Computed values

Formula	Symmetry	Case	Theory	Remark	Result
Mo7W	Im-3m	-1% uniaxial strain along [001]	r²SCAN+rVV10	doubtful	DOS within ~0.2 eV of E$_F$ 0.489 states/eV per atom
AlInN$_2$	P$\bar{6}$m2	4 GPa	r²SCAN	-	lattice parameter along the a axis 3.538 Å; unit-cell edge length c 4.552 Å; density ρ 5.713 g/cm^3; average distance from each atom to its closest neighbor 2.043 Å; min. In–1NN distance 2.043 Å; longest In bond length in the first coordination shell 2.043 Å
NbHf$_2$TiO$_8$	Cmmm	under biaxial strain of +1.6% in the (001) plane	GGA-PBEsol	-	calculated bandgap 0.00 eV
SnIn$_5$	R32	biaxially strained by +2% in the (0001) plane, cell otherwise fixed	r²SCAN+rVV10+SOC	doubtful: the k-mesh, or the interpolation on it, may be too coarse	DOS within ~0.2 eV of E$_F$ 0.483 states/eV per atom
Zn$_2$RuRh	Fm$\bar{3}$m	-	GGA-PBE	-	DOS within ~0.2 eV of E$_F$ 1.321 states/eV per atom; average electron speed at the Fermi level 3.251 10⁵ m/s; spin polarisation near the Fermi level -47.27 %; polycrystalline shear modulus in the Voigt-Reuss-Hill approximation 61.25 GPa; Young's modulus (Voigt–Reuss–Hill average) 164.6 GPa; elastic stiffness constant C$_{11}$ 208.5 GPa
Al$_2$ScN$_3$	P3m1	under biaxial strain of +2% in the (0001) plane	GGA-PBEsol	without LO-TO splitting	maximum zone-center phonon frequency (no LO-TO splitting) 747 1/cm
H$_4$NF	P6$_3$mc	-	GGA-PBE	-	calculated lowest direct band-gap energy E$_{dir}$ 6.200 eV
ZrTi2	P6/mmm	+1% biaxial strain in the (0001) plane	EAM (force field)	without LO-TO splitting	maximum zone-center phonon frequency (no LO-TO splitting) 260 1/cm